compound	case	theory	remark	result
Si₃Ge (P-4m2) with a substitutional V concentration of 7.5×10²⁰/cm³ (2.08% of Si lattice sites)	ordered alloy, neutral dopants (periodic supercell), site neighbored by 2 Si and 2 Ge, pristine r2SCAN lattice, site symmetry mm2, spin-orbit coupling excluded	r2SCAN	not checked against measurements; another form is close in energy, and other methods may prefer it	theoretical mean energy of the majority-spin in-gap impurity band above the valence band maximum 0.28 eV; theoretical lowest energy of the dopant-induced majority-spin band in the gap, referenced to the top of the valence band 0.16 eV; theoretical top of the majority-spin in-gap impurity band relative to the VBM 0.36 eV; electron occupancy of the in-gap impurity band in the majority-spin channel 1 %; proportion of the impurity-induced majority-spin gap states residing on vanadium 84 %; contribution of the atoms neighboring V to the majority-spin in-gap impurity band 3 %
bare β-Si3N4(10-10)	etch step F2(g) → 2 F (each on 1 Si), with the surface's N-Si and N-Si and N-Si parted (F2 breaking its F-F bond), 1.32 nm² cell	r²SCAN+rVV10	not checked against measurements	product energy minus the sum of the isolated reactant energies -11.55 eV